crystal; symmetry; case; functional; remark; WF [eV]
Au2In; No. 140; (101) surface, 6.8 Å slab; r²SCAN+D3(BJ)-ATM; -; 4.5
LiInF3; -; (001)-cut slab, thickness t ≈ 13 Å (ordered-cell indices), Al substitution at the outermost In sites; HISS+SOC; doubtful: this k-mesh is coarse for a metal; 4.7
YNiCuSi2; No. 119; (100) surface, 9.8 Å slab; r2SCAN meta-GGA; -; 4.3
Fe3Co4; -; (001)-cut slab, thickness ≈ 10 Å, indexed as {100} in the underlying cubic cell, Mn substituted for the outermost Co; DFT-LDA; -; 4.1
W4Mo4Cr; No. 69; (010) surface, 14.0 Å slab; SG4; -; 4.2
scandium monogermanide; No. 62; (001) surface, 8.1 Å slab; DFT (PBEsol); -; 3.8
dititanium nitride; No. 162; (10-11) surface, 6.5 Å slab; DFT (PBEsol); -; 3.0
TiB; Cmcm; (100) surface, 9.8 Å film; rMS-RPBEl; -; 3.7
Mg8LaSb6; R-3; (11-20) surface, 8.1 Å film; r2SCAN meta-GGA; -; 4.1
NiAs-type IrSb; -; (11-20) surface, 12.0 Å slab; HSE06 hybrid DFT; -; 5.0
Hf2RuZn; No. 123; (110) surface, 11.4 Å slab; DFT (PBEsol); -; 4.3
SrPdZnSn2; -; (100)-cut slab, roughly 9 angstroms thick, using the ordered phase's crystallographic axes; DFT (PBEsol); -; 3.9
FeRhPd; No. 129; (100) surface, 6.7 Å slab; DFT-LDA; -; 4.5
Sc2PdAg; No. 225; (110) surface, 4.7 Å slab; DFT (PBEsol); -; 3.5
Nb2CSSe; -; neutral vacancy on the S sublattice (V_S) in a sheet, periodic cell with 35 atoms; DFT-LDA; doubtful; 5.3
ordered YTe0.5Se0.5; No. 99; (110) surface, 14.5 Å slab; LDA+SOC; -; 3.2